[PET-OMat-S (machine-learned potential)] HfZrCN in Pm, under uniaxial strain of -1% in the [010] direction: elastic strain energy = 1.484 meV atom⁻¹, uniaxial stress σ (positive in tension) = -3.881 GPa
[PET-MAD-S 1.6 (machine-learned potential)] Hf2TiS6, 2D form, biaxial in-plane strain ε = +0.5%: elastic strain energy = 0.491 meV atom⁻¹, average in-plane stress (tensile positive) = 0.420 N/m
[Stillinger-Weber (force field)] CdZn2S3 in P3m1, -2.4% (0001) biaxial strain: elastic strain energy = 10.34 meV atom⁻¹, mean biaxial stress (tension positive) = -3.065 GPa
[BKS (force field)] SiO2 in C2, under uniaxial strain of -1% in the [010] direction: elastic strain energy = 0.392 meV atom⁻¹, uniaxial stress σ (positive in tension) = -0.699 GPa
[GFN1-xTB (tight binding)] Ni4Si3Ge in Pm, -1.5% (010) biaxial strain (remark: doubtful: it relaxed to a cell whose proportions differ from the given one's by over 8%): elastic strain energy = 2.445 meV atom⁻¹, mean biaxial stress (tension positive) = -1.752 GPa
[DFT-LDA] La2GeBr2, 2D form, biaxial in-plane strain ε = +2.4%: elastic strain energy = 8.282 meV atom⁻¹, average in-plane stress (tensile positive) = 1.708 N/m
[MEAM (force field)] Fe2Co3Ni3 in P-4m2, +4.5% [110]/[001] shear strain: elastic strain energy = 7.148 meV atom⁻¹, τ = 4.511 GPa
[PET-OMat-S (machine-learned potential)] BaSrZr2O6 in Amm2, +3% biaxial strain in the (010) plane, other dimensions held: elastic strain energy = 25.33 meV atom⁻¹, mean biaxial stress (tension positive) = 8.246 GPa
[DFT (PBEsol)] KLaRu2O6 in Amm2, (001) biaxial strain, ε_∥ = +3.6%, ε_⊥ = 0: elastic strain energy = 41.42 meV atom⁻¹, mean biaxial stress (tension positive) = 14.15 GPa
[r2SCAN meta-GGA] BaTeF6 in Fdd2, under uniaxial strain of +1% in the [010] direction: elastic strain energy = 0.139 meV atom⁻¹, uniaxial stress σ (positive in tension) = 0.678 GPa
[PET-OMAD-S (machine-learned potential)] VMo3C2 in Pc, -1% (001) biaxial strain: elastic strain energy = 3.627 meV atom⁻¹, mean biaxial stress (tension positive) = -5.006 GPa
[PET-OMat-S (machine-learned potential)] Co2SiO4 in Fd-3m, +2.4% (110) biaxial strain: elastic strain energy = 11.21 meV atom⁻¹, mean biaxial stress (tension positive) = 7.421 GPa
[DFT (PBEsol)] fcc Sn, under uniaxial strain of -2.4% in the [111] direction (remark: doubtful: the k-mesh, or the interpolation on it, may be too coarse): elastic strain energy = -2.601 meV atom⁻¹, uniaxial stress σ (positive in tension) = 0.553 GPa
[DFT (PBE)] PbSc2B2O7 in R32, under uniaxial strain of -1% in the [0001] direction: elastic strain energy = 0.376 meV atom⁻¹, uniaxial stress σ (positive in tension) = -0.652 GPa
[MACE-MPA-0 (machine-learned potential)] cuprite (Cu2O), +1.2% (001) biaxial strain: elastic strain energy = 0.738 meV atom⁻¹, mean biaxial stress (tension positive) = 0.753 GPa
[vdW-DF] Rb2SiF6 in Fm-3m, under uniaxial strain of +0.5% in the [111] direction: elastic strain energy = 0.024 meV atom⁻¹, uniaxial stress σ (positive in tension) = 0.097 GPa